DFT results

Compound  Theory  Remark  Hydrostatic pressure [GPa]
amorphous Si88C7H5 at 2.243 g/cm³  r2SCAN+rVV10  a learned potential made the glass  -1.0
melt-quenched amorphous C-Si-N-H (17 at.% Si, 11 at.% N and 7 at.% H, balance C, density 2.891 g/cm³)  r2SCAN+rVV10  a learned potential made the glass; the alloy has partly unmixed  7.5
melt-quenched amorphous C-H-B (45 at.% H and 10 at.% B, balance C, density 2.194 g/cm³)  r2SCAN+rVV10  a learned potential made the glass; the glass is under strong stress  22.9
amorphous N50Si50 at 2.854 g/cm³  r2SCAN+rVV10  a learned potential made the glass  -4.5
melt-quenched amorphous C-H (41 at.% H, balance C, density 1.643 g/cm³)  r2SCAN+rVV10  a learned potential made the glass  2.9
melt-quenched amorphous Si-N-H (23 at.% N and 10 at.% H, balance Si, density 2.348 g/cm³)  r2SCAN+rVV10  a learned potential made the glass  -1.3
melt-quenched amorphous Si–C (73 at.% Si and 27 at.% C, density 2.321 g/cm³)  r2SCAN+rVV10  a learned potential made the glass  -5.1
amorphous B51H28N21 at 2.017 g/cm³  r2SCAN+rVV10  a learned potential made the glass  4.9